DFT results

MgZn3SSe3 (Cm), (010) surface, 4.0 Å film by r2SCAN+D4 → surface energy σ 0.47 J/m2